Simulation summary

NaH4N3C3O4 [P-1] | MACE-MPA-0 (machine-learned potential) (remark: doubtful: it includes the strain energy of another functional's geometry) | formation enthalpy -1.00 eV/atom